With DFT (r2SCAN), we obtain for Na2PtO2 (Immm) a ρ$_{calc}$ of 6.74 g/cm^3 and an energy above the lowest-energy combination of other phases of -30 meV/atom.
With r²SCAN+rVV10, we obtain for tetragonal KPt$_2$Sn$_2$ (P4/nmm) a ρ$_{calc}$ of 9.54 g/cm^3, an energy above the lowest-energy combination of other phases of 24 meV/atom, a cohesive energy per atom of 4.53 eV per atom and a D(E$_F$) of 0.40 per eV per atom.
With DFT (r2SCAN), we obtain for Li2ZnGeS4 (Pmn2_1, #31) a ρ$_{calc}$ of 2.92 g/cm^3, an energy above the lowest-energy combination of other phases of 9 meV/atom and a cohesive energy per atom of 3.57 eV per atom. In the lab, Li2ZnGeS4 (α, orthorhombic) shows a density of 2.922 g/cm³ (X-ray density).
With DFT (r2SCAN), we obtain for orthorhombic Sc$_2$Mo$_3$Si$_4$ (Pnma) a ρ$_{calc}$ of 5.82 g/cm^3, an energy above the lowest-energy combination of other phases of -74 meV/atom, a cohesive energy per atom of 5.59 eV per atom and a D(E$_F$) of 0.26 per eV per atom.